Calculated properties

DFT-r2SCAN run on ordered Ta0.5Nb0.5C (space group P4/mmm), on the lattice of TaNbN2 (remark: doubtful) finished: average vF = 9.296 10⁵ m/s